Calculated properties

quartz (SiO2) [P3_221], Ge_Si defect, minimum-energy configuration at every charge state / DD-r²SCAN (remark: not checked against measurements) / P_min (q = 0), lowest principal value of the elastic dipole tensor Pij (P > 0 for expansion): -0.3 eV / median of the three elastic dipole tensor eigenvalues for the defect with charge 0 (positive when the crystal tends to expand): 0.4 eV / largest eigenvalue of the defect force-dipole tensor at charge 0 (positive when the defect expands the lattice): 1.7 eV
gas-phase dissociative ionization e⁻ + ZnEt2(AsH3) → ZnEt(AsH3)⁺ + C2H5 + 2 e⁻ / B2GP-PLYP-D3(BJ)//ωB97X-D3(BJ) (remark: not checked against measurements) / reaction threshold energy from thermochemistry at 0 K: 8.13 eV
B2_ad → 2 B_ad on Rh(211) / harmonic transition-state theory on r²SCAN+rVV10//rev-vdW-DF2 (remark: the same calculation in rev-vdW-DF2 missed its lab check on barriers; the slab's lower magnetic state isn't used) / log10 of the forward rate coefficient in s⁻¹ at 200 °C: 8.2 / log10 of the forward rate coefficient in s⁻¹ at 300 °C: 9.0 / log10 of the forward rate coefficient in s⁻¹ at 400 °C: 9.6 / lg(k_rev/s⁻¹) at 300 °C, site-normalised, unit coverages: -3.1
solid Nb(C2H6Se)Cl5 (C2H6Se has SMILES C[Se]C), molecular crystal, space group Cmc21, 2 formula units per primitive cell / PBE0-D4//rev-vdW-DF2 (remark: the same calculation in rev-vdW-DF2 missed its lab check on differences between like compounds) / energy of sublimation in the static-lattice approximation: 91.2 kJ mol⁻¹ / solid-to-gas enthalpy change at 298 K: 86.5 kJ mol⁻¹ / dispersion component (D4) of the static energy of sublimation: 92.7 kJ mol⁻¹
InAs [F-43m], γ-line for a rigid shift of 1/6[11-2] on the (111) plane, glide set, free-hole concentration of 2×10²⁰ cm⁻³ / r²SCAN / magnitude of the slip displacement vector: 2.494 Å
few-layer H-MoTe2 (3 layers, AbA CaC AbA stacking order), stacking written from the bottom layer up, anion sites capitalized, field-effect doping with two symmetric gates, 300 K electronic temperature, no relaxation upon doping / LDA (remark: not checked against measurements) / fraction of carriers in layer 1 from the bottom at a hole density of 0.3×10¹³ cm⁻²: 0.28 / fraction of carriers in layer 2 from the bottom at a hole density of 0.3×10¹³ cm⁻²: 0.43 / fraction of carriers in layer 3 from the bottom at a hole density of 0.3×10¹³ cm⁻²: 0.28 / fraction of the added charge held by layer 1 from the bottom with the stack doped to 0.3×10¹³ electrons per cm²: 0.23 / fraction of the added charge held by layer 2 from the bottom with the stack doped to 0.3×10¹³ electrons per cm²: 0.54 / fraction of the added charge held by layer 3 from the bottom with the stack doped to 0.3×10¹³ electrons per cm²: 0.23
hydroxylated m-ZrO2(-111) surface (4.5 bridging OH/nm²), reaction OH* + AcOH → OAc* + H2O (AcOH = acetic acid), 10 Pa gas pressure, 1.33 nm² cell / transition-state theory on rev-vdW-DF2//r²SCAN+rVV10 (remark: not checked against measurements; an upper limit; the product isn't quite the equation's) / Arrhenius-form activation energy for release of the gaseous product from the surface at 250 °C: 0.37 eV / 250 °C desorption rate constant of the gaseous product, as log10(k/s⁻¹): 13.0
reaction NiCp(NO)(g) + Si2H6(g) → NiSi2(s) + CpH(g) + 5/2 H2(g) + NO(g) / ωB97M(2) with measured sublimation enthalpies and rev-vdW-DF2's formation energy of the solid (remark: the same calculation in ωB97M-V missed its lab check) / ΔHr at 298 K: -0.35 eV